Computed values

monoclinic Na2C2O4N8·3H2O (space group C2, no. 5); r2SCAN meta-GGA (remark: signs depend on the cell's orientation); piezoelectric polarisation per unit strain, e14 0.05 C/m²; piezoelectric polarisation per unit strain, e16 -0.07 C/m²; piezoelectric polarisation per unit strain, e21 -0.13 C/m²; piezoelectric polarisation per unit strain, e22 0.02 C/m²; piezoelectric polarisation per unit strain, e23 0.02 C/m²; piezoelectric polarisation per unit strain, e25 0.07 C/m²
Mg2AlSbO6 (space group R3); r2SCAN meta-GGA (remark: signs depend on the cell's orientation); piezoelectric polarisation per unit strain, e11 0.00 C/m²; piezoelectric polarisation per unit strain, e14 0.06 C/m²; piezoelectric polarisation per unit strain, e15 0.26 C/m²; piezoelectric polarisation per unit strain, e22 0.11 C/m²; piezoelectric polarisation per unit strain, e31 -0.14 C/m²; piezoelectric polarisation per unit strain, e33 0.66 C/m²